* ordered CrI2.5Cl0.5, two-dimensional crystal: PBE (remark: doubtful) ionization energy 5.94 eV
* NaBiSe2 [R3m], (11-20) face, 9.8 Å thin film: HSE06@PBE theoretical band gap 2.05 eV
* CoSi2 (cobalt disilicide), (111)-oriented slab, ≈12 Å thick, Si → Cu substitution at the outermost Si sites: r2SCAN work function 4.38 eV
* W2Mo5 [C2/m], (001) surface, 15.7 Å film: PBE density of states within about 0.2 eV of the Fermi level 0.721 states/eV per atom
* MgAg2 [Fd-3m]: WC volume 19.0 Å³/atom
* Mg4Se3Te [Cm], neutral Mg vacancy (site 1 of 4), 32-atom cell, from the pure elements: MACE-MPA-0 (machine-learned potential) formation energy 3.08 eV
* Hf2CN [R-3m], Zr substitutional on Hf, 1 in every 14 substituted: AM05 (remark: doubtful: it includes the strain energy of another functional's geometry) substitution energy 0.16 eV
* SnBiSbTe4 [P2_1/m]: rev-vdW-DF2 mean spacing of the layers 13.91 Å
* Ni4SiGe3 [P21/m]: PBEsol density 7.809 g/cm³, mean distance to the nearest neighbour 2.307 Å, lattice constant c 11.37 Å, β of the conventional cell 90.04 °, mean distance from Ni to its 10 nearest neighbours 2.524 Å
* Ga2SeS [Cm]: PBE+D3(BJ) hole mass (harmonic mean over directions) 0.310 m_e
* ordered W0.75Mo0.25S2 [Imm2]: PBE+D3(BJ) (remark: doubtful) mean electron effective mass 0.55 m_e
* HfSn3O8 [C2]: vdW-DF (remark: doubtful: it relaxed to a cell whose proportions differ from the given one's by over 8%) formation energy -1.83 eV/atom